DFT results

- LaPd9Bi2 intermetallic (space group P4/mmm): DFT (r2SCAN) 450 nm reflectance 55 %, 550 nm reflectance 58 %, 633 nm reflectance 60 %, 650 nm reflectance 60 %
- CaCo4P2 (calcium cobalt phosphide) (space group P4_2/mnm): DFT (r2SCAN) average Bader volume per Ca atom 11.3 Å³, average Bader volume per Co atom 11.3 Å³, average Bader volume per P atom 16.1 Å³
- Fe3Mn3O16Te2 (space group P1): r²SCAN+U average volume per atom 11.5 Å3/atom
- Pd5Sn2 intermetallic (space group Cccm): DFT (r2SCAN) CIELAB lightness 80, a* value 2, colour coordinate b* 3, CIE 1976 a,b chroma 4
- Mg2CoB6 (space group Pbam): DFT (r2SCAN) calculated VBM–CBM gap 0.00 eV
- Nb2VW2Mo4 intermetallic (space group C2/m): DFT (r2SCAN) shear modulus 100 GPa, elastic modulus (E) 266 GPa, Poisson coefficient 0.32, ρ 11.5 g/cc, incompressibility K 250 GPa, AU 0.37
- Ti6IrGa3 intermetallic (space group P2_1/m): DFT (r2SCAN) Ga 4p orbital occupancy per atom 2.5, band center ε_4p − EF of occupied Ga states -2.92 eV
- Mn2InO5 (manganese indium oxide) (space group Cmcm): r²SCAN+U (remark: metallic, and in good metals electrons carry most of the heat) bulk modulus divided by modulus of rigidity 2.49, P-wave velocity VP 6.66 km/s, vt 3.41 km/s, average elastic wave velocity vm 3.81 km/s, Debye temperature 496 K, κph,min 1.4 W m⁻¹ K⁻¹
- Ba2Pt4AgSn3 intermetallic (space group P-4m2): DFT (r2SCAN) maximum ρλ over the transport axes 34.1 ×10⁻¹⁶ Ω m²
- Mg5Rh3 intermetallic (space group Cmmm): DFT (r2SCAN) real part of the dielectric function at 633 nm -8.9, ε″(633 nm) 17
- As2Cs2O7Sr (space group C2/c): DFT (r2SCAN) mean Bader charge on cesium atoms 0.88 e, mean Bader charge on strontium atoms 1.70 e, mean Bader charge on arsenic atoms 2.78 e, mean Bader charge on oxygen atoms -1.29 e
- ScMgAg intermetallic (space group P-62m): DFT (r2SCAN) real part of the dielectric function at 633 nm -9.3, ε″(633 nm) 13
- TlInSiF6 (space group P3m1): r²SCAN shifted to the HSE06 gap n(0) 1.73, ε∞ 3.00, n at 589 nm 1.77, optical birefringence (λ → ∞) 0.021, birefringence (λ = 589 nm) 0.022, Vd 26
- Nb4RuIr3 intermetallic (space group Pmmm): DFT (r2SCAN) DOS at EF with SOC 0.85 per eV per atom, E_coh (SOC) 6.81 eV/atom
- PdPtAgBi (space group F-43m): DFT (r2SCAN) Pd 4d orbital occupancy per atom 9.5, band center ε_4d − EF of occupied Pd states -2.61 eV, Pt 5d orbital occupancy per atom 9.2, band center ε_5d − EF of occupied Pt states -2.83 eV, Ag 4d orbital occupancy per atom 9.8, band center ε_4d − EF of occupied Ag states -4.62 eV
- Hf2Nb2Ru intermetallic (space group I4/mmm): DFT (r2SCAN) average volume per atom 18.2 Å3/atom
- LiPdGaF6 (space group P-31c): DFT (r2SCAN) Pd 4d orbital occupancy per atom 8.3, barycentre of the filled part of the Pd 4d band referenced to the valence band edge Ev -1.16 eV, Ga 4s orbital occupancy per atom 0.4, barycentre of the filled part of the Ga 4s band referenced to the valence band edge Ev -6.72 eV, Ga 4p orbital occupancy per atom 0.5, barycentre of the filled part of the Ga 4p band referenced to the valence band edge Ev -4.76 eV
- Sr3Mg2Au4 (space group C2/m): DFT (r2SCAN) (remark: metallic, and in good metals electrons carry most of the heat) bulk modulus divided by modulus of rigidity 2.76, P-wave velocity VP 3.02 km/s, vt 1.49 km/s, average elastic wave velocity vm 1.67 km/s, Debye temperature 167 K, κph,min 0.38 W m⁻¹ K⁻¹
- Sr2Rh4InGe3 (strontium rhodium indium germanide) (space group P-4m2): DFT (r2SCAN) average Bader volume per Sr atom 17.6 Å³, average Bader volume per Rh atom 21.6 Å³, average Bader volume per In atom 18.7 Å³, average Bader volume per Ge atom 18.0 Å³
- Ag (space group Fm-3m): DFT (r2SCAN) average Bader volume per Ag atom 17.3 Å³
- HfVB2 (hafnium vanadium boride) (space group Amm2): DFT (r2SCAN) ΔEf -0.77 eV/atom
- Ge2Ni11Se4 (space group P4mm): r²SCAN+rVV10 Js 0.002 T, spin polarization at the Fermi level -12 %
- La2Mg3Ag intermetallic (space group Pmm2): DFT (r2SCAN) (remark: metallic, and in good metals electrons carry most of the heat) bulk modulus divided by modulus of rigidity 1.85, P-wave velocity VP 3.75 km/s, vt 2.10 km/s, average elastic wave velocity vm 2.34 km/s, Debye temperature 232 K, κph,min 0.49 W m⁻¹ K⁻¹
- AuLa4PTe2 (space group P2/m): r²SCAN+rVV10 450 nm reflectance 26 %, 550 nm reflectance 22 %, 633 nm reflectance 23 %, 650 nm reflectance 23 %
- CoPd2Pt5 intermetallic (space group I4/mmm): DFT (r2SCAN) (remark: metallic, and in good metals electrons carry most of the heat) κe at 300 K (Wiedemann–Franz, PBEsol) 21 W m⁻¹ K⁻¹, bulk modulus divided by modulus of rigidity 2.91, P-wave velocity VP 4.41 km/s, vt 2.14 km/s, average elastic wave velocity vm 2.41 km/s, Debye temperature 292 K, κph,min 0.80 W m⁻¹ K⁻¹
- Fr2CrCl5·4H2O (space group C2/c): r²SCAN+U Cr 3d orbital occupancy per atom 4.1, barycentre of the filled part of the Cr 3d band referenced to the valence band edge Ev -1.89 eV, O 2p orbital occupancy per atom 5.0, barycentre of the filled part of the O 2p band referenced to the valence band edge Ev -4.82 eV, H 1s orbital occupancy per atom 0.4, barycentre of the filled part of the H 1s band referenced to the valence band edge Ev -7.13 eV
- Sn2SbSe (space group P4mm): r²SCAN+rVV10 Sn 5s partial density of states at the Fermi level per eV per Sn atom 0.087, Sn 5p partial density of states at the Fermi level per eV per Sn atom 0.16, Sb 5s partial density of states at the Fermi level per eV per Sb atom 0.037, Sb 5p partial density of states at the Fermi level per eV per Sb atom 0.36, Se 4p partial density of states at the Fermi level per eV per Se atom 0.086
- zirconium tetrafluoride (space group I4_1/amd): DFT (r2SCAN) calculated direct band gap 6.51 eV
- CaHfO8P2 (space group Pnma): DFT (r2SCAN) energy separation between the two highest valence bands 0.00 eV
- BaY2In3 intermetallic (space group P4/mmm): DFT (r2SCAN) (remark: metallic, and in good metals electrons carry most of the heat) bulk modulus divided by modulus of rigidity 1.98, P-wave velocity VP 3.55 km/s, vt 1.95 km/s, average elastic wave velocity vm 2.17 km/s, Debye temperature 208 K, κph,min 0.43 W m⁻¹ K⁻¹
- calcium chromate (space group Cmcm): DFT (r2SCAN) electron effective mass along c 1.6 m_0, me*[010] 1.6 m_0, me*[100] 1.7 m_0
- V2AuAl intermetallic (space group P4/mmm): DFT (r2SCAN) logarithmic volume derivative of the magnetic moment 1.62, incompressibility K 144 GPa